Ni12DyB6 (space group R-3m); DFT (r2SCAN) (remark: metallic, and in good metals electrons carry most of the heat); K/μ: 2.04; compressional wave velocity: 6.56 km/s; speed of sound (transverse waves): 3.58 km/s; vm: 3.99 km/s; ΘD: 554 K; minimum lattice thermal conductivity κ_min: 1.7 W m⁻¹ K⁻¹
NbBO4 (space group I41/amd); DFT (r2SCAN); K/μ: 1.77; compressional wave velocity: 9.68 km/s; speed of sound (transverse waves): 5.49 km/s; vm: 6.11 km/s; ΘD: 878 K; minimum lattice thermal conductivity κ_min: 2.7 W m⁻¹ K⁻¹
Al10Mn2Ca (space group Cmcm); DFT (r2SCAN) (remark: metallic, and in good metals electrons carry most of the heat); K/μ: 1.38; compressional wave velocity: 7.00 km/s; speed of sound (transverse waves): 4.25 km/s; vm: 4.70 km/s; ΘD: 551 K; minimum lattice thermal conductivity κ_min: 1.3 W m⁻¹ K⁻¹
RuTi4 (space group R-3m); DFT (r2SCAN) (remark: metallic, and in good metals electrons carry most of the heat); K/μ: 2.05; compressional wave velocity: 6.32 km/s; speed of sound (transverse waves): 3.43 km/s; vm: 3.83 km/s; ΘD: 453 K; minimum lattice thermal conductivity κ_min: 1.2 W m⁻¹ K⁻¹
TaRh2Si (space group I4/mmm); DFT (r2SCAN) (remark: metallic, and in good metals electrons carry most of the heat); K/μ: 4.88; compressional wave velocity: 5.21 km/s; speed of sound (transverse waves): 2.09 km/s; vm: 2.37 km/s; ΘD: 291 K; minimum lattice thermal conductivity κ_min: 0.89 W m⁻¹ K⁻¹
Cu2Pd5La2 (space group P4/mmm); DFT (r2SCAN) (remark: metallic, and in good metals electrons carry most of the heat); K/μ: 4.46; compressional wave velocity: 3.97 km/s; speed of sound (transverse waves): 1.65 km/s; vm: 1.87 km/s; ΘD: 211 K; minimum lattice thermal conductivity κ_min: 0.58 W m⁻¹ K⁻¹
Ca2PdZn (space group P21/m); DFT (r2SCAN) (remark: metallic, and in good metals electrons carry most of the heat); K/μ: 2.25; compressional wave velocity: 3.98 km/s; speed of sound (transverse waves): 2.10 km/s; vm: 2.35 km/s; ΘD: 240 K; minimum lattice thermal conductivity κ_min: 0.53 W m⁻¹ K⁻¹
Heusler AlMnAu2; DFT (r2SCAN) (remark: metallic, and in good metals electrons carry most of the heat); K/μ: 5.32; compressional wave velocity: 3.69 km/s; speed of sound (transverse waves): 1.43 km/s; vm: 1.62 km/s; ΘD: 191 K; minimum lattice thermal conductivity κ_min: 0.57 W m⁻¹ K⁻¹
TiZrSr2O6 (space group Fm-3m); DFT (r2SCAN); K/μ: 1.70; compressional wave velocity: 7.79 km/s; speed of sound (transverse waves): 4.48 km/s; vm: 4.97 km/s; ΘD: 629 K; minimum lattice thermal conductivity κ_min: 1.7 W m⁻¹ K⁻¹
Na2KBO3 (space group Pmmn); DFT (r2SCAN); K/μ: 2.76; compressional wave velocity: 5.59 km/s; speed of sound (transverse waves): 2.76 km/s; vm: 3.10 km/s; ΘD: 390 K; minimum lattice thermal conductivity κ_min: 1.1 W m⁻¹ K⁻¹
AuPd8La3 (space group R3m); DFT (r2SCAN) (remark: metallic, and in good metals electrons carry most of the heat); K/μ: 3.36; compressional wave velocity: 3.81 km/s; speed of sound (transverse waves): 1.76 km/s; vm: 1.98 km/s; ΘD: 220 K; minimum lattice thermal conductivity κ_min: 0.57 W m⁻¹ K⁻¹
InNi2Mg3La2 (space group Cm); DFT (r2SCAN) (remark: metallic, and in good metals electrons carry most of the heat); K/μ: 1.94; compressional wave velocity: 4.24 km/s; speed of sound (transverse waves): 2.34 km/s; vm: 2.61 km/s; ΘD: 277 K; minimum lattice thermal conductivity κ_min: 0.63 W m⁻¹ K⁻¹